DFT results

r²SCAN predicts that C on O's site with added H near the interface of amorphous Al2O3 on bixbyite In2O3(001) (6.2 Å into the bixbyite In2O3 from interface 1) (remark: one site in one model; a metastable level in HSE06; the same calculation in HSE06 missed its lab check) has an ε(+2/+1) above E_V of bixbyite In2O3 of 1.56 eV and an ε(0/-1) above E_V of bixbyite In2O3 of 1.61 eV.